Simulation summary

Compound, Space group, Functional, Result
Cs3FeI5, "I4/mcm, No. 140", r2SCAN+U+rVV10, energy of formation -1.36 eV per atom
PtIn2Te5, "R-3m, No. 166", r2SCAN+rVV10, density 7.84 g/cm³; energy above competing phases 47 meV/atom; cohesive energy 3.37 eV/atom; states at Fermi level 0.24 per eV per atom
Ca2Gd2O5, "C2/m, No. 12", r²SCAN, volume 14.3 Å³ per atom
β-silylpotassium(101) surface, "Pnma, No. 62", r²SCAN, surface energy 0.18 J/m²
sodium metaaluminate (NaAlO2), "I-42d, No. 122", "r2SCAN+rVV10, harmonic", "lowest optical phonon at Γ (negative if imaginary) by r2SCAN 148 cm⁻¹; highest phonon at Γ without the LO shift by r2SCAN 817 cm⁻¹; lowest phonon among the waves that double the cell (negative if imaginary) by r2SCAN 71 cm⁻¹; most imaginary phonon (negative, or 0 if there is none) by r2SCAN 0 cm⁻¹; top of the phonon spectrum by r2SCAN 923 cm⁻¹; mean phonon frequency by r2SCAN 408 cm⁻¹"
LaScCo2C2, "P-4m2, No. 115", GGA-PBEsol, energy of formation -0.30 eV per atom
Sn3S5, "Cc, No. 9", r2SCAN+rVV10, energy of formation -0.37 eV per atom
LaCu3O6, "P-1, No. 2", r²SCAN, volume 12.3 Å³ per atom
InZrSbO6, "P2_1, No. 4", r2SCAN+rVV10, computed band gap 2.33 eV
Ti2CuSn, "Ama2, No. 40", r²SCAN, energy of formation -0.18 eV per atom
La4O5, P-3m1, r²SCAN, largest atomic moment 0.22 μB; magnetisation 0.01 T; size of the spin polarisation at Fermi level 24 %; lead of parallel spins over the best other order 51 meV per magnetic atom
CuBiSb2, P-3, r2SCAN+rVV10, energy of formation 0.04 eV per atom
BaGe2O4, "P3, No. 143", r²SCAN, density 4.83 g/cm³; energy above competing phases 120 meV/atom; cohesive energy 5.09 eV/atom
La2FeTiPN3, "P4/nmm, No. 129", r²SCAN, bulk modulus 116 GPa
Ac2O2Se, "P-3m1, No. 164", r2SCAN+rVV10, density 8.20 g/cm³; energy above competing phases 14 meV/atom; cohesive energy 6.61 eV/atom
Sr2Cu2O3, "Fdd2, No. 43", r²SCAN, volume 15.9 Å³ per atom
Sb2Se2S, R-3m, r2SCAN+D4, volume 26.4 Å³ per atom
Fe2Ti2O7, "Cc, No. 9", r2SCAN+U, largest altermagnetic splitting 0.23 eV; mean altermagnetic splitting 0.050 eV; lead of the best altermagnetic order over the best other 16.5 meV per magnetic atom
TaWNi6, "Pmm2, No. 25", r²SCAN, density 12.64 g/cm³; energy above competing phases -2 meV/atom; cohesive energy 5.69 eV/atom; states at Fermi level 0.56 per eV per atom
V2CuSn, "P4/mmm, No. 123", r²SCAN, volume 15.3 Å³ per atom
Ba3ZrMo2O9, C2, r2SCAN+U, density 6.62 g/cm³; energy above competing phases -2 meV/atom
Rb8Ag2WS8, "C2, No. 5", r²SCAN, energy of formation -1.05 eV per atom
La2Re3O9(121) surface, "Imma, No. 74", r²SCAN, surface energy 1.12 J/m²
MnCoSi2(001) surface, "P2_1, No. 4", r²SCAN, surface energy 1.98 J/m²